crystal, space group, case, theory, remark, result
Sr4SeS3, P4/mmm, holes, r2SCAN + SOC, -, "Seebeck coefficient (1e+18 cm⁻³ doping, 600 K) 592 uV/K; Seebeck coefficient (1e+19 cm⁻³ doping, 600 K) 395 uV/K; Seebeck coefficient (1e+20 cm⁻³ doping, 600 K) 210 uV/K; Seebeck coefficient (1e+21 cm⁻³ doping, 600 K) 89 uV/K"
Sc2Se4Zn spinel, -, p-type conduction, HSE06 + SOC, -, "Seebeck coefficient (1e+18 cm⁻³ doping, 600 K) 563 uV/K; Seebeck coefficient (1e+19 cm⁻³ doping, 600 K) 366 uV/K; Seebeck coefficient (1e+20 cm⁻³ doping, 600 K) 181 uV/K; Seebeck coefficient (1e+21 cm⁻³ doping, 600 K) 61 uV/K"
tetragonal La2O5S2Ti2, I4/mmm, p-type conduction, HSE06 + SOC, -, "Seebeck coefficient (1e+18 cm⁻³ doping, 600 K) 581 uV/K; Seebeck coefficient (1e+19 cm⁻³ doping, 600 K) 384 uV/K; Seebeck coefficient (1e+20 cm⁻³ doping, 600 K) 200 uV/K; Seebeck coefficient (1e+21 cm⁻³ doping, 600 K) 99 uV/K"
monoclinic Ag2CdS2Se2Si, C2, n-type conduction, r2SCAN + SOC, -, "Seebeck coefficient (1e+18 cm⁻³ doping, 600 K) -364 uV/K; Seebeck coefficient (1e+19 cm⁻³ doping, 600 K) -180 uV/K; Seebeck coefficient (1e+20 cm⁻³ doping, 600 K) -58 uV/K"
Au2HfTe3, C2/m, holes, HSE06 + SOC, -, "Seebeck coefficient (1e+18 cm⁻³ doping, 600 K) 585 uV/K; Seebeck coefficient (1e+19 cm⁻³ doping, 600 K) 411 uV/K; Seebeck coefficient (1e+20 cm⁻³ doping, 600 K) 224 uV/K; Seebeck coefficient (1e+21 cm⁻³ doping, 600 K) 77 uV/K"
tetragonal O6PdSr2Ti, I4/m, n-type conduction, r2SCAN + SOC, "The undoped crystal's own electrons and holes change the coefficient by 10 μV/K or more up to 10¹⁸ per cm³ at 900 K, and the second set's often at heavier doping and lower temperature too. Those values hang on the gap, and on giving electrons and holes the same relaxation time. r2SCAN usually makes a gap too narrow. HSE06 gives these bands a gap of 2.27 eV", "Seebeck coefficient (1e+18 cm⁻³ doping, 600 K) -651 uV/K; Seebeck coefficient (1e+19 cm⁻³ doping, 600 K) -454 uV/K; Seebeck coefficient (1e+20 cm⁻³ doping, 600 K) -262 uV/K; Seebeck coefficient (1e+21 cm⁻³ doping, 600 K) -96 uV/K"
diopside-type CaGe2MgO6, -, n-type conduction, HSE06 + SOC, -, "Seebeck coefficient (1e+18 cm⁻³ doping, 600 K) -468 uV/K; Seebeck coefficient (1e+19 cm⁻³ doping, 600 K) -273 uV/K; Seebeck coefficient (1e+20 cm⁻³ doping, 600 K) -107 uV/K"
baddeleyite-type HfO2, -, p-type conduction, HSE06 + SOC, -, "Seebeck coefficient (1e+18 cm⁻³ doping, 600 K) 750 uV/K; Seebeck coefficient (1e+19 cm⁻³ doping, 600 K) 552 uV/K; Seebeck coefficient (1e+20 cm⁻³ doping, 600 K) 354 uV/K; Seebeck coefficient (1e+21 cm⁻³ doping, 600 K) 159 uV/K"
monoclinic Ba7Bi4O, C2/m, n-type conduction, HSE06 + SOC, -, "Seebeck coefficient (1e+18 cm⁻³ doping, 600 K) -615 uV/K; Seebeck coefficient (1e+19 cm⁻³ doping, 600 K) -419 uV/K; Seebeck coefficient (1e+20 cm⁻³ doping, 600 K) -239 uV/K; Seebeck coefficient (1e+21 cm⁻³ doping, 600 K) -77 uV/K"
CuAu-ordered CuInS2, P-4m2, holes, HSE06 + SOC, -, "Seebeck coefficient (1e+18 cm⁻³ doping, 600 K) 684 uV/K; Seebeck coefficient (1e+19 cm⁻³ doping, 600 K) 486 uV/K; Seebeck coefficient (1e+20 cm⁻³ doping, 600 K) 292 uV/K; Seebeck coefficient (1e+21 cm⁻³ doping, 600 K) 119 uV/K"
tetragonal O6Rh2Te, P42/mnm, n-type conduction, r2SCAN + SOC, "The undoped crystal's own electrons and holes change the coefficient by 10 μV/K or more up to 10²⁰ per cm³ at 300 K, up to 10²⁰ at 600 K and up to 10²¹ at 900 K, and the second set's often at heavier doping and lower temperature too. Those values hang on the gap, and on giving electrons and holes the same relaxation time. r2SCAN usually makes a gap too narrow. HSE06 gives these bands a gap of 1.51 eV", "Seebeck coefficient (1e+18 cm⁻³ doping, 600 K) -156 uV/K; Seebeck coefficient (1e+19 cm⁻³ doping, 600 K) -157 uV/K; Seebeck coefficient (1e+20 cm⁻³ doping, 600 K) -168 uV/K; Seebeck coefficient (1e+21 cm⁻³ doping, 600 K) -113 uV/K"
monoclinic AgF4Rh, P21/c, n-type conduction, HSE06 + SOC, -, "Seebeck coefficient (1e+18 cm⁻³ doping, 600 K) -725 uV/K; Seebeck coefficient (1e+19 cm⁻³ doping, 600 K) -526 uV/K; Seebeck coefficient (1e+20 cm⁻³ doping, 600 K) -328 uV/K; Seebeck coefficient (1e+21 cm⁻³ doping, 600 K) -138 uV/K"
rhombohedral Ba2S6TiZr, R-3m, n-type conduction, r2SCAN + SOC, "The undoped crystal's own electrons and holes change the coefficient by 10 μV/K or more up to 10¹⁸ per cm³ at 300 K, up to 10¹⁹ at 600 K and up to 10²⁰ at 900 K, and the second set's often at heavier doping and lower temperature too. Those values hang on the gap, and on giving electrons and holes the same relaxation time. r2SCAN usually makes a gap too narrow. HSE06 gives these bands a gap of 0.64 eV", "Seebeck coefficient (1e+18 cm⁻³ doping, 600 K) -101 uV/K; Seebeck coefficient (1e+19 cm⁻³ doping, 600 K) -180 uV/K; Seebeck coefficient (1e+20 cm⁻³ doping, 600 K) -113 uV/K; Seebeck coefficient (1e+21 cm⁻³ doping, 600 K) -67 uV/K"
Ca3AlN3, P21/c, holes, HSE06 + SOC, -, "Seebeck coefficient (1e+18 cm⁻³ doping, 600 K) 799 uV/K; Seebeck coefficient (1e+19 cm⁻³ doping, 600 K) 601 uV/K; Seebeck coefficient (1e+20 cm⁻³ doping, 600 K) 403 uV/K; Seebeck coefficient (1e+21 cm⁻³ doping, 600 K) 204 uV/K"
orthorhombic La2N4W, Fddd, p-type conduction, HSE06 + SOC, -, "Seebeck coefficient (1e+18 cm⁻³ doping, 600 K) 738 uV/K; Seebeck coefficient (1e+19 cm⁻³ doping, 600 K) 540 uV/K; Seebeck coefficient (1e+20 cm⁻³ doping, 600 K) 345 uV/K; Seebeck coefficient (1e+21 cm⁻³ doping, 600 K) 167 uV/K"
monoclinic Ca2MoO6Zn, P21/c, n-type conduction, HSE06 + SOC, -, "Seebeck coefficient (1e+18 cm⁻³ doping, 600 K) -770 uV/K; Seebeck coefficient (1e+19 cm⁻³ doping, 600 K) -572 uV/K; Seebeck coefficient (1e+20 cm⁻³ doping, 600 K) -375 uV/K; Seebeck coefficient (1e+21 cm⁻³ doping, 600 K) -192 uV/K"
apatite Ca5FO12P3, -, n-type conduction, r2SCAN + SOC, -, "Seebeck coefficient (1e+18 cm⁻³ doping, 600 K) -504 uV/K; Seebeck coefficient (1e+19 cm⁻³ doping, 600 K) -308 uV/K; Seebeck coefficient (1e+20 cm⁻³ doping, 600 K) -131 uV/K; Seebeck coefficient (1e+21 cm⁻³ doping, 600 K) -30 uV/K"
rhombohedral As2Se2Te, R3m, p-type conduction, HSE06 + SOC, -, "Seebeck coefficient (1e+18 cm⁻³ doping, 600 K) 647 uV/K; Seebeck coefficient (1e+19 cm⁻³ doping, 600 K) 457 uV/K; Seebeck coefficient (1e+20 cm⁻³ doping, 600 K) 265 uV/K; Seebeck coefficient (1e+21 cm⁻³ doping, 600 K) 102 uV/K"
chalcopyrite CuGaSe2, -, p-type conduction, r2SCAN + SOC, "The undoped crystal's own electrons and holes change the coefficient by 10 μV/K or more up to 10¹⁸ per cm³ at 600 K and up to 10¹⁹ at 900 K, and the second set's often at heavier doping and lower temperature too. Those values, of which some even have their sign reversed, hang on the gap, and on giving electrons and holes the same relaxation time. r2SCAN usually makes a gap too narrow. HSE06 gives these bands a gap of 1.30 eV", "Seebeck coefficient (1e+18 cm⁻³ doping, 600 K) 591 uV/K; Seebeck coefficient (1e+19 cm⁻³ doping, 600 K) 436 uV/K; Seebeck coefficient (1e+20 cm⁻³ doping, 600 K) 257 uV/K; Seebeck coefficient (1e+21 cm⁻³ doping, 600 K) 120 uV/K"
La2Ag2O2TeSe, P4mm, holes, r2SCAN + SOC, -, "Seebeck coefficient (1e+18 cm⁻³ doping, 600 K) 556 uV/K; Seebeck coefficient (1e+19 cm⁻³ doping, 600 K) 361 uV/K; Seebeck coefficient (1e+20 cm⁻³ doping, 600 K) 191 uV/K; Seebeck coefficient (1e+21 cm⁻³ doping, 600 K) 91 uV/K"
Mg4P6ON12, I-43m, electrons, HSE06 + SOC, -, "Seebeck coefficient (1e+18 cm⁻³ doping, 600 K) -526 uV/K; Seebeck coefficient (1e+19 cm⁻³ doping, 600 K) -329 uV/K; Seebeck coefficient (1e+20 cm⁻³ doping, 600 K) -150 uV/K; Seebeck coefficient (1e+21 cm⁻³ doping, 600 K) -44 uV/K"
tetragonal AlH4Na, I41/a, p-type conduction, r2SCAN + SOC, -, "Seebeck coefficient (1e+18 cm⁻³ doping, 600 K) 823 uV/K; Seebeck coefficient (1e+19 cm⁻³ doping, 600 K) 625 uV/K; Seebeck coefficient (1e+20 cm⁻³ doping, 600 K) 426 uV/K; Seebeck coefficient (1e+21 cm⁻³ doping, 600 K) 228 uV/K"
cubic La2O4Sr, Fd-3m, p-type conduction, r2SCAN + SOC, "The holes are so heavy that they may hop rather than move in bands, which the calculation assumes", "Seebeck coefficient (1e+18 cm⁻³ doping, 600 K) 862 uV/K; Seebeck coefficient (1e+19 cm⁻³ doping, 600 K) 664 uV/K; Seebeck coefficient (1e+20 cm⁻³ doping, 600 K) 466 uV/K; Seebeck coefficient (1e+21 cm⁻³ doping, 600 K) 268 uV/K"
tetragonal PbS2, I4/mcm, p-type conduction, r2SCAN + SOC, "The undoped crystal's own electrons and holes change the coefficient by 10 μV/K or more up to 10¹⁸ per cm³ at 300 K, up to 10¹⁹ at 600 K and up to 10¹⁹ at 900 K, and the second set's often at heavier doping and lower temperature too. Those values, of which some even have their sign reversed, hang on the gap, and on giving electrons and holes the same relaxation time. r2SCAN usually makes a gap too narrow. HSE06 gives these bands a gap of 0.25 eV", "Seebeck coefficient (1e+18 cm⁻³ doping, 600 K) -33 uV/K; Seebeck coefficient (1e+19 cm⁻³ doping, 600 K) 68 uV/K; Seebeck coefficient (1e+20 cm⁻³ doping, 600 K) 74 uV/K"